Calculated properties

formula  symmetry  case  functional  remark  result
Ag2ZnGeTe4  I-4  temperature: 300, bands: hse06, carriers: electrons, doping: 19  perturbation theory (r²SCAN)  -  ε$_∞$ used in AMSET 11.8
ScTaO$_4$  C2/m, no. 12  -  r²SCAN0  without LO-TO splitting  highest phonon wavenumber at q = 0 (without LO–TO splitting) 905 cm⁻¹
CaGe$_2$  I4$_1$/amd, no. 141  -  DFT-PBEsol  -  magnetic moment per atom 0.00 Bohr magnetons per atom
GeSiBr  P63/mmc  temperature: 300, bands: hse06, carriers: electrons, doping: 19  AMSET (r²SCAN's bands fitted to HSE06's, with spin-orbit coupling)  -  AMSET electron drift mobility at room temperature 631 cm²/(V s); μ$_e$ (AMSET, 300 K, second-best axis) 946 cm²/(V s); relative contribution of polar optical phonons to electron scattering in the pure crystal at room temperature 73 %; Fröhlich scattering rate for electrons in the pristine material at room temperature 13.0 per ps; μ$_e$ (n = 10¹⁹ cm⁻³, 300 K, AMSET) 298 cm²/(V s); AMSET n-type conductivity at room temperature for n = 10¹⁹ cm⁻³ 478 S/cm